bare W(110), reaction MoF6 → MoF5* + F* at a full inhibitor layer of butanal (bound by butanal → C4H7O* + ½ H2; 4.0 per nm²), less one molecule per cell,, 1.48 nm² cell, gas at 10 Pa by transition-state theory on rev-vdW-DF2//r²SCAN+rVV10 (remark: not checked against measurements; with estimated vibrations) → activation energy of the reaction from the adsorbed state, from the local Arrhenius slope at 400 °C 0.07 eV, log10 of the rate constant from the adsorbed state in s⁻¹ at 400 °C 12.7, log10(k_rev/s⁻¹) at 400 °C 12.0, base-10 logarithm of the per-site forward rate in s⁻¹ at 400 °C, assuming no reverse reaction 4.1